Computed values

We ran DFT (r2SCAN) on Ti3Ni2RhGa3 in P-62m and found that its absorptive part of the interband relative permittivity at 3 eV is 18 and its absorptive part of the interband relative permittivity at 5 eV is 8.6.
When CsPb(CO3)2 in C2/c is calculated with DFT (r2SCAN), the absorptive part of the interband relative permittivity at 0.5 eV is 0.00, the absorptive part of the interband relative permittivity at 0.75 eV is 1.1, the absorptive part of the interband relative permittivity at 1 eV is 4.4, the absorptive part of the interband relative permittivity at 1.25 eV is 1.3, the absorptive part of the interband relative permittivity at 1.5 eV is 0.45 and the absorptive part of the interband relative permittivity at 2 eV is 0.88.
We ran DFT (r2SCAN) on Ti2GeC MAX phase in P63/mmc and found that its absorptive part of the interband relative permittivity at 0.5 eV is 30, its absorptive part of the interband relative permittivity at 0.75 eV is 26, its absorptive part of the interband relative permittivity at 1 eV is 25, its absorptive part of the interband relative permittivity at 1.25 eV is 20, its absorptive part of the interband relative permittivity at 1.5 eV is 19 and its absorptive part of the interband relative permittivity at 2 eV is 18.
When the Y-Zr-Ag compound YZrAg in Cmcm is calculated with DFT (r2SCAN), the absorptive part of the interband relative permittivity at 0.5 eV is 65, the absorptive part of the interband relative permittivity at 0.75 eV is 45, the absorptive part of the interband relative permittivity at 1 eV is 36, the absorptive part of the interband relative permittivity at 1.25 eV is 27, the absorptive part of the interband relative permittivity at 1.5 eV is 26 and the absorptive part of the interband relative permittivity at 2 eV is 19.
We ran DFT (r2SCAN) on the Sr-Pd-In compound Sr2Pd6In in C2/m and found that its absorptive part of the interband relative permittivity at 3 eV is 8.9 and its absorptive part of the interband relative permittivity at 5 eV is 5.3.
We ran DFT (r2SCAN) on Zr2Nb in P4/nmm and found that its absorptive part of the interband relative permittivity at 3 eV is 16 and its absorptive part of the interband relative permittivity at 5 eV is 11.
When the molybdenum arsenide Mo5As4 in I4/m is calculated with DFT (r2SCAN), the absorptive part of the interband relative permittivity at 0.5 eV is 36, the absorptive part of the interband relative permittivity at 0.75 eV is 28, the absorptive part of the interband relative permittivity at 1 eV is 26, the absorptive part of the interband relative permittivity at 1.25 eV is 24, the absorptive part of the interband relative permittivity at 1.5 eV is 31 and the absorptive part of the interband relative permittivity at 2 eV is 20.
We ran DFT (r2SCAN) on the Ti-Ta-Ni-Pt compound TiTaNiPt in P4mm and found that its absorptive part of the interband relative permittivity at 3 eV is 17 and its absorptive part of the interband relative permittivity at 5 eV is 12.
When Sc2TaRu3 in Cmmm is calculated with DFT (r2SCAN), the absorptive part of the interband relative permittivity at 0.5 eV is 27, the absorptive part of the interband relative permittivity at 0.75 eV is 15, the absorptive part of the interband relative permittivity at 1 eV is 7.3, the absorptive part of the interband relative permittivity at 1.25 eV is 9.2, the absorptive part of the interband relative permittivity at 1.5 eV is 19 and the absorptive part of the interband relative permittivity at 2 eV is 24.
We ran DFT (r2SCAN) on the V-Pd-Ga compound V6PdGa in Pm-3 and found that its absorptive part of the interband relative permittivity at 0.5 eV is 96, its absorptive part of the interband relative permittivity at 0.75 eV is 62, its absorptive part of the interband relative permittivity at 1 eV is 56, its absorptive part of the interband relative permittivity at 1.25 eV is 51, its absorptive part of the interband relative permittivity at 1.5 eV is 45 and its absorptive part of the interband relative permittivity at 2 eV is 31.
When the Ca-Zn compound Ca5Zn3 in P4/mmm is calculated with DFT (r2SCAN), the absorptive part of the interband relative permittivity at 3 eV is 4.3 and the absorptive part of the interband relative permittivity at 5 eV is 3.5.
When Ca2Rh3As2 in C2/m is calculated with DFT (r2SCAN), the absorptive part of the interband relative permittivity at 0.5 eV is 60, the absorptive part of the interband relative permittivity at 0.75 eV is 45, the absorptive part of the interband relative permittivity at 1 eV is 27, the absorptive part of the interband relative permittivity at 1.25 eV is 21, the absorptive part of the interband relative permittivity at 1.5 eV is 20 and the absorptive part of the interband relative permittivity at 2 eV is 13.
When Y6Ag5Bi in Immm is calculated with DFT (r2SCAN), the absorptive part of the interband relative permittivity at 0.5 eV is 72, the absorptive part of the interband relative permittivity at 0.75 eV is 35, the absorptive part of the interband relative permittivity at 1 eV is 25, the absorptive part of the interband relative permittivity at 1.25 eV is 17, the absorptive part of the interband relative permittivity at 1.5 eV is 17 and the absorptive part of the interband relative permittivity at 2 eV is 12.
We ran DFT (r2SCAN) on the Y-Au-Al compound Y4AuAl12 in Im-3m and found that its absorptive part of the interband relative permittivity at 3 eV is 18 and its absorptive part of the interband relative permittivity at 5 eV is 7.9.
When Sr6P2ON in C2/m is calculated with r2SCAN+rVV10, the absorptive part of the interband relative permittivity at 3 eV is 3.3 and the absorptive part of the interband relative permittivity at 5 eV is 5.4.
We ran DFT (r2SCAN) on Ca2IrAg in P4/mmm and found that its absorptive part of the interband relative permittivity at 3 eV is 4.9 and its absorptive part of the interband relative permittivity at 5 eV is 5.7.